Simulation summary

ωB97M-V//ωB97X-D3(BJ) run on gaseous AsI2, name: arsenic diiodide (remark: not checked against measurements) finished: IE_v = 8.16 eV, adiabatic ionization energy = 8.12 eV
ωB97M-V/SMD//B3LYP-D4 with no outer waters run on [Zn(C3H5NO2S)(H2O)2] dissolved in water, distorted trigonal bipyramidal, singlet, ligand bound by 1 amine N, 1 carboxyl O and 1 thiol S; ligand, in any protonation state: L-cysteinate finished: IAO partial charge of Zn = 1.48 e, intrinsic atomic orbital charge on the L-cysteinate ligand = -1.62 e, average intrinsic atomic orbital (IAO) charge per coordinated water molecule = 0.07 e, most positive IAO partial charge among the hydrogen atoms = 0.437 e
RPBE run on orthorhombic SiZr [#63], Zr_{i} (remark: the same calculation in r2SCAN missed its lab check on diffusion in compounds; its lowest form is Zr on Si's site plus Si interstitial; a lower path may exist) finished: migration barrier along the a axis = 1.51 eV, sum of defect formation energy and migration barrier along a, stoichiometric crystal at 300 °C = 9.14 eV, diffusion barrier along [100] with the lowest metastable state along the pathway as the energy zero = 0.48 eV, Em along b = 1.57 eV, E_f + Em for diffusion along [010], stoichiometric crystal at 300 °C = 9.20 eV, migration barrier along the b axis relative to the lowest metastable state on the path = 0.54 eV
HSE06 on r2SCAN+rVV10 geometries run on t-HfO2 (space group P42/nmc) with 75% Zr placed in adjacent cation planes in turn, the planes perpendicular to c of the polar phase, Zr24Hf8O64 supercell, zero stress (remark: not checked against measurements) finished: HOMO offset relative to the polar orthorhombic Pca2_1 phase, with levels aligned at the anions = -0.21 eV, ΔE_CBM vs polar Pca21 phase (anion alignment) = 0.03 eV
RPBE//rev-vdW-DF2 run on reaction Ir(MeCp)(chd)* → Ir(cyclo[CH2CHCHCHCHCH])(MeCp)* + H* on Ir(111) precovered with 3.7 NH per nm², 1.61 nm² cell, chd: 1,3-cyclohexadiene (remark: the barrier may be too high, as the path starts above the reactants' lowest state; the layer rearranges into a higher form than its reference, and a lower one may exist; the search may have missed a lower arrangement of the layer) finished: apparent activation energy relative to the gas-phase reactant = 2.04 eV
r2SCAN+rVV10 run on wurtzite AlN with Zn on 16.7% of the cation sites and Si on 16.7% of the cation sites, (0001) film at 0% biaxial strain, one quasi-random Al32Zn8Si8N48 cell finished: effective CN of Al = 3.9, mean interatomic distance from Al to its bonded neighbors = 1.881 Å, effective CN of Zn = 3.9, mean interatomic distance from Zn to its bonded neighbors = 2.007 Å, effective CN of Si = 3.9, mean interatomic distance from Si to its bonded neighbors = 1.767 Å
B2GP-PLYP-D3(BJ)//ωB97X-D3(BJ) run on gas-phase dissociative electron attachment e⁻ + CF3COMe → CF3 + CH3CO⁻, parent molecule: 1,1,1-trifluoroacetone (remark: not checked against measurements) finished: minimum energy thermochemically required for the reaction at 0 K = 3.18 eV
PBEsol on HSE06 geometries run on α-quartz SiO2 [P3221], C on O's site, charge -1, spin 1/2, about C1 symmetry, nucleus: O with 2 Si at 1.60 to 1.65 Å, 2.81 Å from the atom with the most spin finished: ¹⁷O A_iso = -6.89 MHz, ¹⁷O anisotropic hfi parameter (A∥ − a)/2 = -5.45 MHz, ¹⁷O CQ = -4.72 MHz, Voronoi spin population of the atom = 0.034 electrons
RPBE//r2SCAN+rVV10 run on Si0.5Ge0.5(100)-(2×1):H (one H per dimer atom), etch step (*Si)Ge(OH)3 + H2O(g) → *SiH + Ge(OH)4(g) (H2O breaking the last Ge-Si back bond; once the site has reacted with 2 H2O), at the Ge atom initially coordinated to three O at 1.78, 1.79 and 1.80 Å and one Si at 2.39 Å, breaking the 2.39 Å bond, 1.22 nm² supercell (remark: r2SCAN+rVV10 missed its lab check on barriers; a higher saddle may lie on the way; one random arrangement of the alloy; the saddle covers only part of the step) finished: activation energy from the adsorbed state = 1.84 eV, ΔE‡ measured from the separated reactants = 1.67 eV
RPBE run on substitutional Ti on W sites at the (112)[1-10] symmetric tilt grain boundary of C11b-WSi2, solute concentration at the boundary of 1 atom/0.82 nm² (remark: not checked against measurements) finished: change in Griffith work of interfacial separation per solute atom (Rice-Wang, negative if embrittling), solute at the energetically preferred site on either fracture surface = 0.17 eV
ωB97M-V//PBE0-D3(BJ) run on gas-phase reaction AlI3 → AlI2 + I (remark: not checked against measurements) finished: DH_298 (bond dissociation enthalpy) = 314.8 kJ mol⁻¹, free energy change ΔG for the reaction at 298 K, 1 bar = 273 kJ mol⁻¹, free energy change ΔG for the reaction at 500 K, 1 bar = 243 kJ mol⁻¹, free energy change ΔG for the reaction at 700 K, 1 bar = 213 kJ mol⁻¹
DD-PBE0 on HSE06 geometries run on zinc-blende AsGa, v_{Ga}, charge -2, spin 1/2, about C3v symmetry, nucleus: Ga with 4 As at 2.45 to 2.46 Å, 4.73 Å from the atom with the most spin, mean of 3 alike (remark: sensitive to the k-mesh; the isotropic part lacks core polarization) finished: A_iso(⁶⁹Ga) = -10.4 MHz, ⁶⁹Ga anisotropic hyperfine parameter b (A∥ = a + 2b) = -0.24 MHz
r2SCAN-D4//ωB97X-D3(BJ) run on gas-phase dissociation Si(nPr)(OMe)2 → Si(nPr)(OMe) + OCH3 (remark: not checked against measurements) finished: dissociation energy at 0 K = 3.44 eV
PBEsol ΔSCF on r2SCAN+rVV10 geometries run on bare CoSi2(111), ending in a Si-Co-Si trilayer, C atom (in C4H10AlO; bonded to H, O and 2 C) of reacted AlMe2(OiPr) (split into C4H10AlO (on Co and Si) and CH3 (on Si)), coverage 0.91 per nm² (remark: not checked against measurements; other products may be lower) finished: core-level C 1s binding-energy shift (relative to C bonded to H, O and 2 C in gaseous AlMe2(OiPr), after adding the adsorbate-free surface's work function) = -0.25 eV
B2GP-PLYP-D3(BJ)//ωB97X-D3(BJ) run on gas-phase DEA pathway of C2F5CH2OH with C2F5⁻ as the ionic fragment and CH2OH as the neutral fragment, parent molecule: 2,2,3,3,3-pentafluoro-1-propanol (remark: not checked against measurements) finished: minimum energy thermochemically required for the reaction at 0 K = 2.03 eV
B3LYP-D4/C-PCM run on intermediate in the aqueous cleavage of the Si-O bond of Si(OSi(OH)3)2F-OSi(OH)3 (a cluster model of SiO2) by HF with H3O⁺, 3 further explicit waters, etchant at 1 mol/L, its parts already together, associative path; at this point: adduct finished: Si(central)–O(leaving) bond length = 1.665 Å
rev-vdW-DF2 run on decomposition of chemisorbed or physisorbed CH3NCH2 to surface-bound CH2NCH2 and H on N/Ti-terminated TiN(100) (remark: this method missed its lab check) finished: activation energy from the adsorbed reactant = 0.94 eV, apparent activation energy relative to the gas-phase reactant = -0.10 eV
ωB97M-V//PBE0-D3(BJ) run on gas-phase reaction Sn(OEt)2 → SnH(OEt) + MeCHO (remark: not checked against measurements; the saddle lies below the separated products) finished: ΔH‡_298K for a single step = 123.6 kJ mol⁻¹, activation Gibbs energy ΔG‡ at 298 K and 1 bar for a single step = 125 kJ mol⁻¹, activation Gibbs energy ΔG‡ at 500 K and 1 bar for a single step = 125 kJ mol⁻¹, activation Gibbs energy ΔG‡ at 700 K and 1 bar for a single step = 124 kJ mol⁻¹
r2SCAN+rVV10 on rescaled r2SCAN geometries run on Pt [Fm-3m], interstitial N, under 1 bar of N2, if no compound forms (remark: the same calculation in r2SCAN missed its lab check on heats of solution; run without spin, though r2SCAN would give the crystal moments) finished: base-10 logarithm of the solid solubility of nitrogen at 100 °C in atoms per matrix atom = -30.7, base-10 logarithm of the solid solubility of nitrogen at 400 °C in atoms per matrix atom = -19.0, base-10 logarithm of the solid solubility of nitrogen at 800 °C in atoms per matrix atom = -13.5
optB88-vdW//rev-vdW-DF2 run on elementary step NH3* → NH2* + H* on β-Mo2N(001) (Mo/N termination) (remark: the same calculation in rev-vdW-DF2 missed its lab check) finished: apparent activation energy relative to the gas-phase reactant = -0.14 eV
PBEsol run on tetragonal Al2Cu [#140], oxygen atoms inserted at random interstitial positions, 2.9 for every 100 atomic sites of the perfect crystal finished: typical O–O NN distance = 5.11 Å, typical nearest-neighbor distance from O to Cu = 3.09 Å, typical nearest-neighbor distance from O to Al = 1.92 Å, typical Cu–Cu NN distance = 2.39 Å, typical nearest-neighbor distance from Cu to Al = 2.53 Å, typical Al–Al NN distance = 2.70 Å
DD-r2SCAN run on wurtzite GaN, nearest-neighbor H_{i}–v_{N} pair, total magnetic moment 0 μB for q = +2 and 1 μB for q = +1 (remark: one charge is never the lowest (negative U); one vibration describes it poorly; such barriers missed their lab check, and real ones can be far lower) finished: classical barrier for hole capture at charge state +1 (configuration-coordinate diagram) = 0.88 eV
rev-vdW-DF2 run on reaction of adsorbed MoCl4 with adsorbed Zn to give adsorbed MoCl3 and adsorbed ZnCl on Mo(110) pre-covered with 14.3 Zn atoms per nm², cell cross-section 1.12 nm^2 (remark: this method missed its lab check on clean surfaces' barriers; the clean surface's value is doubtful) finished: coverage-induced shift of the transition-state energy from its clean-surface value, both relative to the gas phase = 4.20 eV
rev-vdW-DF2//r2SCAN+rVV10 run on HfF4(100), reaction Hf* + 4 F* + 4 HI(g) → Hf vacancy + HfI4(g) + 4 HF(g) at a top Hf atom (originally bonded to 6 F), 1.52 nm² cell (remark: r2SCAN+rVV10 missed its lab check on which materials etch) finished: overall energy of reaction per atom etched = 4.12 eV